Calculations on the (100) surface plane of SrPd₂Ge₂ [No. 139] (6.6 Å thick) with optB88-vdW yield a vacuum work function of 3.45 eV. Calculations on a neutral Te vacancy (next to 3 Ca and 3 Mn) in CaMn2Te3 [P-3m1] (24-atom cell) with DFT (PBEsol) (remark: not the ground state) yield an avg. 1NN radial relaxation around the defect (+ outward, − inward) of 0.083 Å and a largest displacement magnitude among host-lattice atoms of 0.147 Å. With DFT (PBEsol), we obtain for Ti substituting for Hf (6-fold site) in Hf3Si2 [P4/mbm] (1 in 18) a DOS within ~0.4 eV of EF of 0.661 states/eV per atom. With DFT (PBEsol), we obtain for the neutral Ga vacancy in Be₄ReGa [No. 216] (24-site supercell) an avg. 1NN radial relaxation around the defect (+ outward, − inward) of -0.005 Å and a largest displacement magnitude among host-lattice atoms of 0.115 Å.